DFT results

| Compound | Symmetry | System | Theory | Remark | Result |
|---|---|---|---|---|---|
| an isolated pair of neutral Sc atoms | - | lowest electronic state found, relative to the separate atoms | scalar-relativistic MP2 | not checked against measurements | interaction energy (0.6 Å apart) 536.7 eV; interaction energy (0.7 Å apart) 318.4 eV; interaction energy (0.8 Å apart) 187.9 eV; interaction energy (0.9 Å apart) 118.6 eV; interaction energy (1 Å apart) 78.80 eV; interaction energy (1.1 Å apart) 51.51 eV |
| tetragonal strontium titanate | #140 | Al-for-Ti substitution (AlTi), charge 0, spin 1/2, about C1 symmetry, nucleus: O with 1 Al at 1.92 Å, 1 Ti at 2.16 Å and 3 Sr at 2.75 to 2.81 Å, with the most spin | r2SCAN on HSE06 geometries | this charge is never the stable one; some of the distortion may be the host's own | quadrupole coupling eQVzz/h of ¹⁷O -9.10 MHz; net spin on the atom (in its Voronoi cell) 0.539 electrons |
| ClF3 on amorphous HfO2 with 6.7 OH/nm² | - | molecular adsorption, coverage 0.84 nm⁻² | RPBE-D3//r2SCAN+rVV10 | not checked against measurements; one small patch, and a learned potential made the glass; at best metastable, as a reacted form is lower in r2SCAN+rVV10 | adsorption energy (negative if bound) -1.12 eV |
| hexagonal gallium nitride | - | H interstitial complexed with a P-for-N substitution (H_i–P_N), charge 0, spin 1/2, about Cs symmetry, nucleus: N with 4 Ga at 1.94 to 1.96 Å, 4.93 Å from the atom with the most spin | DD-PBE0 on HSE06 geometries | this charge is never the stable one | isotropic ¹⁴N hyperfine coupling a 14.3 MHz; axial ¹⁴N hyperfine coupling b (A∥ = a + 2b) 1.91 MHz; quadrupole coupling eQVzz/h of ¹⁴N 0.36 MHz; net spin on the atom (in its Voronoi cell) 0.040 electrons |
| gaseous RhF4 | - | name: rhodium tetrafluoride | CCSD(T)//ωB97X-D3(BJ) | not checked against measurements | vertical electron affinity 4.69 eV; adiabatic electron affinity 5.01 eV |
| gas-phase reaction GeH3(NHMe) → GeH2 + MeNH2 | - | - | CCSD(T)//PBE0-D3(BJ) | not checked against measurements | reaction enthalpy at 298 K 148.3 kJ/mol |
| the reactant complex of the gas-phase protolysis MoO2Cl2 + N2H4 → MoO2(NH2NH)Cl + HCl | - | singlet | PW6B95-D3(BJ)//ωB97X-D3(BJ) | not checked against measurements | enthalpy at 298 K relative to the separated reactants -78.6 kJ/mol |
| otherwise H-covered Si(001)-2×1 with rebonded SB steps | - | reaction SiHCl3(g) → SiHCl2* + Cl* (dissociative adsorption) at two neighbouring rebonded atoms at a step's foot (bare Ge and bare Ge), 4.73 nm² cell | transition-state theory on rev-vdW-DF2//r2SCAN+rVV10 | r2SCAN+rVV10 missed its lab check on barriers | log10 of the rate constant of crossing the barrier in s⁻¹ (from the adsorbed state, 800 °C) 11.5; log10 of the rate constant of crossing the barrier in s⁻¹ (from the adsorbed state, 1000 °C) 11.6 |
| amorphous InGaZnO4 (cooled at 270 K/ps) | - | O atom (neighbours Ga at 1.91 Å (which has 4 O), Ga at 1.94 Å (5 O), In at 2.17 Å (4 O); 3.69 Å from the defect) at interstitial H (charge -1; as H on metal; nearest metals In at 1.8 Å, Zn at 2.1 Å, In at 2.8 Å, Ga at 3.1 Å and Zn at 3.3 Å) | HSE06 ΔSCF on r2SCAN geometries | not checked against measurements; a learned potential made the glass; usually not the lowest form at this charge; includes a lasting rearrangement of the glass; without the cell's charged background, about 0.2 eV higher per unit of positive charge | core-level O 1s binding-energy shift (relative to its element's mean in the defect-free film) 0.02 eV |
| amorphous oxide of In and Zn in the atomic ratio 1:3 | - | Zn atom (bonded to 4 O; 3.10 Å from the defect) at an O vacancy holding two H (charge +2; as one H on metal and a hydroxyl; the missing O was bonded to 2 In and 2 Zn; nearest metals Zn at 1.8 Å, Zn at 2.3 Å, In at 2.5 Å, In at 2.6 Å and Zn at 2.8 Å) | DFT (r2SCAN) | such values missed their lab check; a learned potential made the glass | quadrupole coupling C_Q of ⁶⁷Zn 16.9 MHz; field-gradient asymmetry η 0.68 |
| a-SiO2 with 4.1 OH/nm² | - | reaction O-H* + O-InMe2* → (O)2InMe* + CH4 (later ligand exchange; following O-H* + InMe3 → O-InMe2* + CH4; the grafted In is bonded to one O of the surface), cell cross-section 1.45 nm² parallel to the surface | r2SCAN+rVV10 | one patch of a glass that a learned potential made | H-C distance at the transition state (a bond that the reaction forms) 1.37 Å; In-O distance at the transition state (a bond that the reaction forms) 2.18 Å; O-H distance at the transition state (a bond that the reaction breaks) 1.28 Å; In-C distance at the transition state (a bond that the reaction breaks) 2.31 Å; lower bound on the transition state's imaginary frequency 1189 cm-1 |
| SiFCH3(ads) → SiCH3(ads) + F(ads) on NiSi(111) with mixed Ni/Si termination | - | - | r2SCAN+rVV10//rev-vdW-DF2 | the same calculation in rev-vdW-DF2 missed its lab check | activation barrier from the adsorbed reactant 0.39 eV |
| isolated neutral H–Xe atom pair | - | lowest state found, φ defined by V(r) = (Z_1Z_2e²/4πε_0r)φ(r) | scalar-relativistic r2SCAN | not checked against measurements | screening function (0.25 Å apart) 0.232; screening function (0.3 Å apart) 0.188; screening function (0.35 Å apart) 0.153; screening function (0.4 Å apart) 0.126; screening function (0.45 Å apart) 0.106; screening function (0.5 Å apart) 0.0898 |
| 4H-silicon carbide | - | O interstitial complexed with a B-for-C substitution (O_i–B_C), 4H polytype, charge 0, spin 1/2, on the hexagonal site of C, about Cs symmetry, nucleus: Si with 1 O at 1.85 Å, 3 C at 1.86 to 1.91 Å and 1 B at 2.09 Å, 2.09 Å from the atom with the most spin | DD-PBE0 on HSE06 geometries | this charge is never the stable one | net spin on the atom (in its Voronoi cell) 0.140 electrons |
| Mo/N-terminated β-Mo2N(001) with an adsorbed layer of C6H6 | - | 1.08 nm² of surface per periodic cell | RPBE//rev-vdW-DF2 | not checked against measurements; at best metastable in rev-vdW-DF2; a forced packing, past saturation | mean adsorption energy per adsorbate (negative if bound) (3.7 per nm²) 1.13 eV |
| amorphous Ta2O5 with 4.7 OH per nm² | - | reaction O-H* + HfCp2Me2 → O-Hf(C5H5)Me2* + CpH (HfCp2Me2 = bis(cyclopentadienyl)dimethylhafnium), 1.27 nm² cell, gas at 10 Pa | transition-state theory on optB88-vdW//r2SCAN+rVV10 | r2SCAN+rVV10 missed its lab check on sticking probabilities; one patch of a glass that a learned potential made; the slab has a lower form; with estimated vibrations | log10 of the net rate per site in s⁻¹, ignoring competing reactions (150 °C) -3.4; log10 of the net rate per site in s⁻¹, ignoring competing reactions (250 °C) -1.9; log10 of the net rate per site in s⁻¹, ignoring competing reactions (350 °C) -2.0; log10 of the net rate per site in s⁻¹, ignoring competing reactions (450 °C) -2.0 |
| a stack of amorphous HfO2 between TiN(001) electrodes with 5.2 more O per nm² | - | interface 1 | DFT (r2SCAN) | one small model of the interface; the same calculation in HSE06 failed its lab check on electron barriers | hole barrier from the Fermi level to the oxide's VBM 2.06 eV |
| Hf0.5Zr0.5O2:Gd (Pca2₁, 6.25% cation-site substitution, 1.56% of O sites vacant for charge balance) | - | +1% biaxially strained (001) film, disorder represented by a single Hf15Zr15Gd2O63 SQS, concerted polarization flip, polar and spacer layers exchanging roles | r2SCAN+rVV10 | not checked against measurements | switching barrier 34.8 meV per formula unit; energy of the reversed state relative to the start, with the dopants left in place 15.5 meV per formula unit; spontaneous polarization (half the charge switched along c) 45.0 μC/cm² |
| gaseous SiH2Cl2 | - | name: dichlorosilane (DCS) | CCSD(T)//ωB97X-D3(BJ) | - | vertical ionization energy 11.80 eV; adiabatic ionization energy 11.36 eV; adiabatic electron affinity 0.22 eV |
| the gas-phase dissociative ionization e⁻ + SbEtCl2 → SbEtCl + Cl⁺ + 2 e⁻ | - | - | B2GP-PLYP-D3(BJ)//ωB97X-D3(BJ) | not checked against measurements | thermochemical threshold energy at 0 K 16.32 eV |
| bare W(110) | - | reaction HfCp2Me2 → Hf(C5H5)2Me* + Me* (HfCp2Me2 = bis(cyclopentadienyl)dimethylhafnium) at a full inhibitor layer of 3-hexyne (bound by hexyne → C6H9* + ½ H2; 3.4 per nm²), 1.48 nm² cell | rev-vdW-DF2//r2SCAN+rVV10 | not checked against measurements | transition-state energy (relative to the separated reactants) 2.58 eV; activation barrier (from the adsorbed state) 3.11 eV; shift of the transition-state energy by the inhibitor (inhibited less uninhibited surface, each at its best site) 4.46 eV |
| the gas-phase dissociative ionization e⁻ + Ni(O)H → NiO⁺ + H + 2 e⁻ | - | - | B2GP-PLYP-D3(BJ)//ωB97X-D3(BJ) | not checked against measurements; a ground state's spin is unsure | thermochemical threshold energy at 0 K 10.76 eV |
| a 5-layer stack of BN in Ab Ca Bc Cb Ba stacking | - | sites lettered from the bottom, anions in capitals | optB86b-vdW | not checked against measurements | lattice constant (fixed at the lone layer's) 2.510 Å; interlayer binding energy (per interface) 25.50 meV/Å²; electrostatic potential step (vacuum above minus below) -145.9 mV; out-of-plane 2D polarization (positive upward) -1.292 pC/m |
| bare, unpassivated (110) RuAl | - | Cl atom (bonded to Si, and to Ru of the surface; one of 2 alike) of intact adsorbed SiMeCl3, at a coverage of 1.00/nm² | r2SCAN ΔSCF on r2SCAN+rVV10 geometries | not checked against measurements; at best metastable, as a reacted form is lower | core-level Cl 2p3/2 binding-energy shift (relative to Cl bonded to Si in gaseous SiMeCl3, after adding the adsorbate-free surface's work function) -1.00 eV; initial-state part of the Cl 2p3/2 shift (relative to Cl bonded to Si in gaseous SiMeCl3, after adding the adsorbate-free surface's work function) 1.42 eV; final-state (screening) part of the Cl 2p3/2 shift (relative to Cl bonded to Si in gaseous SiMeCl3, after adding the adsorbate-free surface's work function) -2.42 eV |
| reaction Mo(C6H6)2* → Mo(cyclo[CCHCHCHCHCH])(C6H6)* + H* on Mo(110) precovered with 9.1 NH per nm² | - | 1.75 nm² of surface per periodic cell | rev-vdW-DF2 | this method missed its lab check on clean surfaces' barriers; the barrier may be too high, as the path starts above the reactants' lowest state; the layer rearranges into a higher form than its reference, and a lower one may exist; any barrier to entering the layer is left out | energy of the transition state relative to the gas-phase reactant -0.44 eV |
| SiH3Cl adsorbed on Si-terminated Mo5Si3(110) | - | - | detailed balance with unit sticking on r2SCAN+rVV10//rev-vdW-DF2 | the same calculation in rev-vdW-DF2 missed its lab check on binding energies | log10 of the desorption rate constant in s⁻¹ (200 °C) 1.5; log10 of the desorption rate constant in s⁻¹ (300 °C) 4.0; log10 of the desorption rate constant in s⁻¹ (400 °C) 5.8 |
| SiH3 adsorbed on the Si-terminated TaSi2(10-12) surface pre-covered by 9.2 Cl nm⁻² | - | 1.53 nm² of surface per periodic cell | r2SCAN+rVV10//rev-vdW-DF2 | the same calculation in rev-vdW-DF2 missed its lab check on clean surfaces; the surface itself rearranges; the layer rearranges into a higher form than its reference, and a lower one may exist; may include a further rebuilding of the surface; the layer is metastable | formation energy (against SiH4(g) and H2(g)) 0.62 eV; change in adsorption energy from the clean surface (positive if weaker) 1.60 eV |
| the gas-phase dissociation WF5(NHMe)⁻ → WF5⁻ + NHMe | - | - | ωB97M-V//ωB97X-D3(BJ) | not checked against measurements | dissociation energy at 0 K 3.47 eV |
| dissociative electron capture by Al(NCO) in the gas phase to form Al⁻ and NCO | - | - | B2GP-PLYP-D3(BJ)//ωB97X-D3(BJ) | not checked against measurements | thermochemical threshold energy at 0 K 5.08 eV |
| gas-phase dissociation InMe(NEtMe)⁺ → In(NEtMe)⁺ + CH3 | - | - | ωB97M-V//ωB97X-D3(BJ) | not checked against measurements | dissociation energy at 0 K 1.74 eV |
| bare anatase TiO2(101) surface | - | etch step Cl2(g) → Cl (on 1 O) + Cl (on 1 Ti) (Cl2 breaking its Cl-Cl bond), simulation cell with a 1.16 nm² cross-section parallel to the surface | rev-vdW-DF2//r2SCAN+rVV10 | not checked against measurements | adsorption energy before reaction (negative if bound) -0.36 eV; reaction energy (from the separated reactants to the product) 0.03 eV |
| the gas-phase dissociation Et2S⁺ → CH3CH2SCH2CH2 + H⁺ | - | parent molecule: diethyl sulfide | ωB97M-V//ωB97X-D3(BJ) | not checked against measurements | dissociation energy at 0 K 9.39 eV |